First-principles data

indium gallium oxide (amorphous, 1 In per 1 Ga), O atom (bonded to 2 In and 2 Ga; 2.99 Å from the defect) at interstitial H (charge +1; as a hydroxyl; nearest metals Ga at 2.5 Å, In at 2.7 Å, In at 2.7 Å, Ga at 2.8 Å and In at 3.1 Å) by DFT (r2SCAN) (remark: not checked against measurements; a learned potential made the glass; without the cell's charged background, about 0.2 eV higher per unit of positive charge; with the core hole its sign may differ) → initial-state O 1s binding-energy shift (relative to its element's mean in the defect-free film) 0.49 eV, initial-state O 1s binding-energy shift (relative to the same atom without the defect) -0.08 eV
non-crystalline In–Ga–Zn oxide with [In]:[Ga]:[Zn] = 3:1:1, O atom (bonded to 2 In and 1 Zn; 3.80 Å from the defect) at an O vacancy (charge 0; the missing O was bonded to 3 In and 1 Zn; nearest metals In at 1.8 Å, In at 2.1 Å, Zn at 2.4 Å, In at 2.4 Å and Ga at 2.9 Å) by DFT (r2SCAN) (remark: not checked against measurements; a learned potential made the glass; with the core hole its sign may differ) → initial-state O 1s binding-energy shift (relative to its element's mean in the defect-free film) 0.11 eV, initial-state O 1s binding-energy shift (relative to the same atom without the defect) 0.06 eV
non-crystalline In–Ga–Zn oxide with [In]:[Ga]:[Zn] = 4:1:1, O atom (bonded to 1 In, 1 Ga and 1 Zn; 3.75 Å from the defect) at an O vacancy (charge 0; the missing O was bonded to 2 In, 1 Ga and 1 Zn; nearest metals Zn at 1.7 Å, Ga at 1.7 Å, In at 2.4 Å, In at 2.4 Å and Ga at 3.3 Å) by DFT (r2SCAN) (remark: not checked against measurements; a learned potential made the glass; with the core hole its sign may differ) → initial-state O 1s binding-energy shift (relative to its element's mean in the defect-free film) -0.22 eV, initial-state O 1s binding-energy shift (relative to the same atom without the defect) -0.03 eV
non-crystalline In–Ga–Zn oxide with [In]:[Ga]:[Zn] = 2:1:1, O atom (bonded to 3 In and 1 Ga; 3.12 Å from the defect) at two interstitial H from a split H2 (charge 0; as one H on metal and a hydroxyl; the metals nearest to either H are In at 1.7 Å, Zn at 2.5 Å, Ga at 2.6 Å, In at 2.6 Å and Ga at 3.0 Å) by DFT (r2SCAN) (remark: not checked against measurements; a learned potential made the glass; the structure isn't a minimum in HSE06; with the core hole its sign may differ) → initial-state O 1s binding-energy shift (relative to its element's mean in the defect-free film) 0.23 eV, initial-state O 1s binding-energy shift (relative to the same atom without the defect) -0.05 eV
amorphous In-Zn oxide (In:Zn = 1:1), O atom (bonded to 4 In; 3.80 Å from the defect) at interstitial H (charge -1; as a hydroxyl; nearest metals In at 2.5 Å, In at 2.5 Å, In at 2.7 Å, Zn at 2.8 Å and In at 2.9 Å) by DFT (r2SCAN) (remark: not checked against measurements; a learned potential made the glass; it may ionize in a larger cell; metals trap two of the electrons, and in HSE06 such forms are almost never as stable as charge +1; without the cell's charged background, about 0.2 eV higher per unit of positive charge; with the core hole its sign may differ) → initial-state O 1s binding-energy shift (relative to its element's mean in the defect-free film) 0.16 eV, initial-state O 1s binding-energy shift (relative to the same atom without the defect) -0.35 eV
Ga2O3 in the amorphous state, O atom (bonded to 3 Ga; 2.92 Å from the defect) at an O vacancy (charge +2; the missing O was bonded to 3 Ga; nearest metals Ga at 1.4 Å, Ga at 2.0 Å, Ga at 2.3 Å, Ga at 2.7 Å and Ga at 3.3 Å) by DFT (r2SCAN) (remark: not checked against measurements; a learned potential made the glass; without the cell's charged background, about 0.2 eV higher per unit of positive charge; with the core hole its sign may differ) → initial-state O 1s binding-energy shift (relative to its element's mean in the defect-free film) 0.32 eV, initial-state O 1s binding-energy shift (relative to the same atom without the defect) -0.15 eV
indium gallium oxide (amorphous, 1 In per 5 Ga), O atom (bonded to 3 Ga; 3.61 Å from the defect) at interstitial H (charge -1; as H on metal; nearest metals Ga at 1.6 Å, Ga at 2.3 Å, Ga at 2.4 Å, Ga at 2.9 Å and In at 3.2 Å) by DFT (r2SCAN) (remark: not checked against measurements; a learned potential made the glass; usually not the lowest form at this charge; without the cell's charged background, about 0.2 eV higher per unit of positive charge; with the core hole its sign may differ) → initial-state O 1s binding-energy shift (relative to its element's mean in the defect-free film) 0.14 eV, initial-state O 1s binding-energy shift (relative to the same atom without the defect) -0.04 eV
amorphous In-Ga-Zn oxide (In:Ga:Zn = 3:2:1), O atom (bonded to 2 In, 1 Ga and 1 Zn; 3.97 Å from the defect) at an O vacancy holding two H (charge +2; as one H on metal and a hydroxyl; the missing O was bonded to 2 In and 1 Ga; nearest metals In at 2.0 Å, In at 2.1 Å, Ga at 2.8 Å, Ga at 3.0 Å and Ga at 3.4 Å) by DFT (r2SCAN) (remark: not checked against measurements; a learned potential made the glass; without the cell's charged background, about 0.2 eV higher per unit of positive charge; with the core hole its sign may differ) → initial-state O 1s binding-energy shift (relative to its element's mean in the defect-free film) 0.29 eV, initial-state O 1s binding-energy shift (relative to the same atom without the defect) -0.03 eV
indium gallium oxide (amorphous, 2 In per 1 Ga), O atom (bonded to 4 In; 2.56 Å from the defect) at interstitial H (charge +1; as a hydroxyl; nearest metals In at 2.5 Å, In at 2.7 Å, In at 2.7 Å, In at 2.8 Å and In at 2.9 Å) by DFT (r2SCAN) (remark: not checked against measurements; a learned potential made the glass; without the cell's charged background, about 0.2 eV higher per unit of positive charge; with the core hole its sign may differ) → initial-state O 1s binding-energy shift (relative to its element's mean in the defect-free film) 0.48 eV, initial-state O 1s binding-energy shift (relative to the same atom without the defect) 0.27 eV
amorphous In-Ga-Zn oxide (In:Ga:Zn = 1:1:4), O atom (bonded to 1 Ga and 3 Zn; 3.60 Å from the defect) at interstitial H (charge +1; as a hydroxyl; nearest metals Zn at 2.4 Å, Ga at 2.4 Å, Zn at 2.6 Å, In at 2.7 Å and Ga at 3.3 Å) by DFT (r2SCAN) (remark: not checked against measurements; a learned potential made the glass; includes a lasting rearrangement of the glass; without the cell's charged background, about 0.2 eV higher per unit of positive charge; with the core hole its sign may differ) → initial-state O 1s binding-energy shift (relative to its element's mean in the defect-free film) 0.27 eV, initial-state O 1s binding-energy shift (relative to the same atom without the defect) 0.34 eV
gallium zinc oxide (amorphous, 2 Ga per 1 Zn), O atom (bonded to 2 Ga and 2 Zn; 2.82 Å from the defect) at an O vacancy (charge +2; the missing O was bonded to 2 Ga and 1 Zn; nearest metals Zn at 2.4 Å, Ga at 2.5 Å, Ga at 2.8 Å, Ga at 2.9 Å and Zn at 3.3 Å) by DFT (r2SCAN) (remark: not checked against measurements; a learned potential made the glass; without the cell's charged background, about 0.2 eV higher per unit of positive charge; with the core hole its sign may differ) → initial-state O 1s binding-energy shift (relative to its element's mean in the defect-free film) 0.31 eV, initial-state O 1s binding-energy shift (relative to the same atom without the defect) 0.36 eV
indium gallium oxide (amorphous, 1 In per 2 Ga), O atom (bonded to 2 In and 2 Ga; 3.12 Å from the defect) at an O vacancy holding two H (charge +2; as one H on metal and a hydroxyl; the missing O was bonded to 2 In and 1 Ga; nearest metals Ga at 1.9 Å, In at 2.7 Å, Ga at 3.0 Å, Ga at 3.2 Å and In at 3.4 Å) by DFT (r2SCAN) (remark: not checked against measurements; a learned potential made the glass; without the cell's charged background, about 0.2 eV higher per unit of positive charge; with the core hole its sign may differ) → initial-state O 1s binding-energy shift (relative to its element's mean in the defect-free film) -0.09 eV, initial-state O 1s binding-energy shift (relative to the same atom without the defect) -0.06 eV
indium zinc oxide (amorphous, 2 In per 1 Zn), O atom (bonded to 2 In and 1 Zn; 3.10 Å from the defect) at interstitial H (charge +1; as a hydroxyl; nearest metals In at 2.6 Å, In at 2.7 Å, In at 3.0 Å, In at 3.1 Å and In at 3.1 Å) by DFT (r2SCAN) (remark: not checked against measurements; a learned potential made the glass; includes a lasting rearrangement of the glass; without the cell's charged background, about 0.2 eV higher per unit of positive charge; with the core hole its sign may differ) → initial-state O 1s binding-energy shift (relative to its element's mean in the defect-free film) -0.19 eV, initial-state O 1s binding-energy shift (relative to the same atom without the defect) -0.05 eV
gallium zinc oxide (amorphous, 1 Ga per 5 Zn), O atom (bonded to 4 Zn; 3.81 Å from the defect) at interstitial H (charge -1; as a hydroxyl; nearest metals Zn at 2.3 Å, Zn at 2.5 Å, Zn at 2.8 Å, Zn at 3.0 Å and Zn at 3.4 Å) by DFT (r2SCAN) (remark: not checked against measurements; a learned potential made the glass; metals trap two of the electrons, and in HSE06 such forms are almost never as stable as charge +1; includes a lasting rearrangement of the glass; without the cell's charged background, about 0.2 eV higher per unit of positive charge; with the core hole its sign may differ) → initial-state O 1s binding-energy shift (relative to its element's mean in the defect-free film) 0.37 eV, initial-state O 1s binding-energy shift (relative to the same atom without the defect) 0.08 eV
indium zinc oxide (amorphous, 1 In per 3 Zn), O atom (bonded to 2 In and 2 Zn; 3.30 Å from the defect) at interstitial H (charge +1; as a hydroxyl; nearest metals Zn at 2.3 Å, Zn at 2.4 Å, In at 2.6 Å, In at 2.8 Å and In at 2.9 Å) by DFT (r2SCAN) (remark: not checked against measurements; a learned potential made the glass; without the cell's charged background, about 0.2 eV higher per unit of positive charge; with the core hole its sign may differ) → initial-state O 1s binding-energy shift (relative to its element's mean in the defect-free film) -0.22 eV, initial-state O 1s binding-energy shift (relative to the same atom without the defect) 0.07 eV
non-crystalline In–Ga–Zn oxide with [In]:[Ga]:[Zn] = 2:1:2, O atom (neighbours Zn at 2.09 Å (which has 4 O), In at 2.22 Å (5 O), In at 2.23 Å (5 O), In at 2.34 Å (7 O)), melt-quench model no. 5, without defects by DFT (r2SCAN) (remark: not checked against measurements; a learned potential made the glass) → initial-state O 1s binding-energy shift (relative to its element's mean in the defect-free film) 0.27 eV